First-principles data

We ran r2SCAN on Ba4PdSb2 in I-42d and found that its formation energy is -1.06 eV per atom.
We ran r2SCAN on LaAgSn2(P2S6)2 in P1 and found that its bulk elastic modulus is 25 GPa.
We ran r2SCAN+rVV10 on CaGe₂S₂ in R-3m and found that its shear modulus is 31 GPa and its Young's modulus (Y) is 78 GPa.
We ran r2SCAN+rVV10 on the GePH (11-20) surface in R3m and found that its E_surf is 0.80 J/m^2.
We ran AMSET without the carriers' screening of phonons (r2SCAN's bands fitted to HSE06's, with spin-orbit coupling) on CsPbP in P63mc (temperature: 600, bands: hse06, carriers: holes, doping: 19) and found that its Seebeck coefficient calculated with AMSET at 600 K and a hole concentration of 10¹⁹ cm⁻³ is 347 μV/K.
We ran DD-r2SCANH with spin-orbit coupling on La₂Hf₂O₅S₂ in I4/mmm and found that its minimum direct energy gap less the fundamental gap with the dielectric-dependent hybrid DD-r²SCANH is 0.00 eV.
When the Tl₂PdAs₄Se₆S₂ (012) surface in P-1 is calculated with r2SCAN+rVV10, the E_surf is 0.21 J/m^2.
When the (101) surface of Ga3Si6P3N16 in P1 is calculated with r2SCAN (remark: may be polar), the E_surf is 2.39 J/m^2.
We ran rev-vdW-DF2 on ScTeI in Pmmn and found that its computed electronic band gap is 0.58 eV.
When TaSbN2 in R-3m is calculated with r2SCAN+rVV10, for the best-conducting or the mean polarisation (remark: above a zero of ε1 at 2.43 eV that is too damped to count), the energy ħω_pl of the lowest plasma resonance (highest-conductivity or mean polarisation) is 14.02 eV.
We ran r2SCAN on Ba₂RhCd in P2₁/m and found that its bulk elastic modulus is 17 GPa.
When Fe2RuS6 in P-3 is calculated with r2SCAN+rVV10, the formation energy is -0.61 eV per atom.
We ran r2SCAN on the (110) surface of ZrGe in Pnma and found that its E_surf is 1.49 J/m^2.
We ran r2SCAN+rVV10 on the Ti₃Ru₃AsP₂ (100) surface in Pnma and found that its work function is 4.13 eV.
We ran r2SCAN on Ti3P2Se in P63/mmc and found that its net magnetic moment μ is 0.00 μB/atom.
When TlBa3In2O3 in Pmma is calculated with r2SCAN, the bulk elastic modulus is 49 GPa.